Computed values

According to SevenNet-l3i5 (machine-learned potential), FePbGeTaO₆ (space group F4̄3m, No. 216) (remark: doubtful: the cell and its end members may not have kept one structure) has an energy relative to the composition-weighted average of FePb₂TaO₆ and FeGe₂TaO₆ in their Fm3̄m forms of 14.07 meV/atom.